First-principles data

When Fe2VGe in Fm-3m is calculated with r2SCAN, the ρ_calc is 8.22 g/cm3, the energy relative to competing phases is 62 meV per atom, the E_coh is 4.61 eV per atom and the total DOS at the Fermi energy is 0.34 per eV per atom.
When Lu2Ge2O7 in P41212 is calculated with HSE06, the formation energy is -2.68 eV per atom.
We ran HSE06 on LiErSe2 in R-3m (remark: 4f levels left out) and found that its calculated smallest valence-to-conduction band separation at the same k-point is 3.69 eV.
When TlAlAs2O6 in R3, rhombohedral is calculated with r2SCAN+rVV10, the magnetization M is 0.00 Bohr magnetons per atom.
When V4B3C2 in Cmcm, orthorhombic is calculated with PBE, the ρ_calc is 5.55 g/cm3, the energy relative to competing phases is 29 meV per atom, the E_coh is 6.88 eV per atom and the total DOS at the Fermi energy is 0.32 per eV per atom.
When MnI2 in P-3m1 is calculated with r2SCAN, the magnetization M is 0.00 Bohr magnetons per atom.
We ran r2SCAN on Cs2NiAs4 in Cccm and found that its volume is 32.4 Å³/atom.
We ran r2SCAN on MoCr2C2 in Cmcm and found that its magnetization M is 0.00 Bohr magnetons per atom.
We ran r2SCAN+rVV10 on KIr2As2 in I4/mmm and found that its volume is 21.1 Å³/atom.
We ran G0W0@r2SCAN (with r2SCAN's spin-orbit coupling added) on delafossite LuAgO2 and found that its calculated minimum direct band gap (G0W0+SOC) is 4.57 eV and its calculated difference between the direct and fundamental band gaps (G0W0+SOC) is 0.68 eV.
We ran PBE on MgTi2Rh5Pd4 in Pmm2 (compare: mixture) and found that its PBE-optimized volume is 14.78 Å³/atom and its energy of formation calculated with the PBE functional is -0.560 eV per atom.
We ran r2SCAN+U on Li3FeF6 in P21/c, monoclinic and found that its calculated smallest valence-to-conduction band separation at the same k-point is 4.62 eV.
We ran PBE on KNa5O3 in P21/m, monoclinic and found that its ρ_calc is 2.34 g/cm3 and its E_coh is 2.88 eV per atom.
We ran HSE06 on RbNa2Cd3As3 in P63/mcm and found that its calculated electronic band gap is 0.36 eV.
We ran HSE06 on Ag2SnSe3 in Cc, monoclinic and found that its calculated electronic band gap is 1.22 eV. When Ag2SnSe3 (phase not stated) is measured, the band gap is 0.81 eV (293 K, photoelectric gap, photoconductivity).
When ordered ScMg0.5Zn0.5Si in Immm, orthorhombic is calculated with r2SCAN, the formation energy is -0.56 eV per atom.